Simulation summary

We ran r2SCAN on Ag₂O₄Zn (I4₁/a) (remark: has imaginary modes) and found that its high-frequency dielectric constant ε∞ is 10.3, its optical index n is 3.21, its linear birefringence is 0.381, its normal-incidence reflectivity from ε∞ is 0.275, its electronic polarizability volume is 14.6 Å³ per formula unit and its maximum polar-mode LO frequency ωLO is 643 cm^-1. When FO₂Ta (Cc) is calculated with r2SCAN, the electron Fröhlich coupling constant is 3.05, the conduction-band polaron binding energy is 260 meV, the effective mass of the electron polaron is 1.7 m0 and the average longitudinal optical (LO) phonon energy is 80 meV. We ran r²SCAN+SOC on CdCu₂S₂Se₂Sn (Fmm2) (remark: The undoped crystal's own electrons and holes change the coefficient by 10 μV/K or more up to 10¹⁸ per cm³ at 300 K, up to 10¹⁹ at 600 K and up to 10²⁰ at 900 K, and the second set's often at heavier doping and lower temperature too. Those values, of which some even have their sign reversed, hang on the gap, and on giving electrons and holes the same relaxation time. r2SCAN usually makes a gap too narrow. HSE06 gives these bands a gap of 0.82 eV) and found that its undoped Seebeck coefficient at room temperature in the density-of-states scattering model is -272 uV/K, its undoped Seebeck coefficient at 600 K in the density-of-states scattering model is -128 uV/K and its undoped Seebeck coefficient at 900 K in the density-of-states scattering model is -88 uV/K. When F₃OW (P2₁2₁2₁) is calculated with r²SCAN+U and HSE06, the C11 is 40.4 GPa, the C12 is 27.2 GPa, the C13 is 18.8 GPa, the C22 is 92.4 GPa, the C23 is 31.7 GPa and the C33 is 75.1 GPa. When NdO₆Sr₂Ta (P2₁/c) is calculated with r2SCAN, the phonon free energy at 50 K is 53 meV/atom, the phonon free energy at 100 K is 51 meV/atom, the phonon free energy at 200 K is 38 meV/atom, the phonon free energy at 298 K is 16 meV/atom, the phonon free energy at 600 K is -88 meV/atom and the phonon free energy at 1000 K is -284 meV/atom. We ran r2SCAN on AlCu₂S₃ (Imm2) and found that its TCR at room temperature is 0.38 % per K, its resistivity ρ at T = 77 K is 5.8 μΩ-cm, its 300 K resistivity of a 8 nm line along the most conductive of the three axes is 38 μΩ-cm, its 300 K current-weighted mean free path of conduction electrons is 6.7 nm, its Drude momentum relaxation time at room temperature is 20 fs and its electronic thermal conductivity from the Wiedemann–Franz law at room temperature is 19 W/m·K. When hole-type charge carriers in Ba₅SrTe₆ (C2/m) is calculated with HSE06+SOC, the thermopower at 600 K for a doping level of 1e+18 cm⁻³ is 568 uV/K, the thermopower at 600 K for a doping level of 1e+19 cm⁻³ is 371 uV/K, the thermopower at 600 K for a doping level of 1e+20 cm⁻³ is 188 uV/K and the thermopower at 600 K for a doping level of 1e+21 cm⁻³ is 72 uV/K. We ran r²SCAN+U on CrGdO₆Te (P-31c) (600 K) and found that its third-order force as a percentage of the second-order force for classical thermal displacements is 19, its 4ph percentage of the scattering rate of heat-carrying modes is 8 and its tunnelling contribution as a percentage of thermal conductivity is 8. When Ca₂Se₄Si (Ama2) (300 K) is calculated with r²SCAN+rVV10, the third-order force as a percentage of the second-order force for classical thermal displacements is 18, the 4ph percentage of the scattering rate of heat-carrying modes is 20 and the tunnelling contribution as a percentage of thermal conductivity is 46. We ran r2SCAN on As₄Si₂Sn (P-42m) (300 K) and found that its third-order force as a percentage of the second-order force for classical thermal displacements is 16, its 4ph percentage of the scattering rate of heat-carrying modes is 7 and its tunnelling contribution as a percentage of thermal conductivity is 0.00. We ran r²SCAN+rVV10 on tetragonal InTe₂Tl (300 K) and found that its median speed of heat-carrying phonons along the highest-κ direction is 1.1 km s⁻¹ and its κ-weighted median phonon lifetime for transport along the most conductive direction is 3.0 ps. When MnNaO₄V (Pnma) is calculated with r²SCAN+U, the constant-volume specific heat (Cv, 298 K) is 0.700 J g⁻¹ K⁻¹. We ran r2SCAN on orthorhombic CaO₆Ta₂ and found that its phonon frequency ω of the mode with the highest Raman intensity is 680 cm^-1, its Raman peak area percent (strongest line) is 26, its scattering efficiency of the strongest Raman-active phonon is 290 ×10⁻⁹ per cm per sr, its combined scattering efficiency of all Raman-active modes is 1100 ×10⁻⁹ per cm per sr and its mean ε∞ is 4.55. We ran r²SCAN+U on Zn2MnSbO6 (P1) (at 300 K) and found that its phonon thermal conductivity is 5.7 W/m·K, its lattice thermal conductivity κl in the absence of isotopic disorder is 5.8 W/m·K, its polycrystalline lattice thermal conductivity (100 nm grain size) is 3.7 W/m·K, its lattice thermal diffusivity αL is 1.9 mm²/s, its constant-volume heat capacity is 2.98 MJ/(m³ K) and its heat-capacity-weighted anharmonic phonon linewidth as a percentage of frequency is 2.5. When enargite-type Cu₃PSe₄ is calculated with r2SCAN, the maximum polar-mode LO frequency ωLO is 379 cm^-1. When GaSb₃SnZn (Imm2) is calculated with r²SCAN+rVV10, the mean vibrational wavenumber of the Zn sublattice is 145 cm^-1, the mean vibrational wavenumber of the Ga sublattice is 155 cm^-1, the mean vibrational wavenumber of the Sn sublattice is 126 cm^-1 and the mean vibrational wavenumber of the Sb sublattice is 123 cm^-1.